First-principles data

interstitial B at the (211) twin boundary in C11b MoSi2, one solute atom per 0.85 nm² by GGA-PBEsol (remark: not checked against measurements) -> energy of the solute at its most stable segregation site minus that at an interstitial site in bulk MoSi$_{2}$ -1.04 eV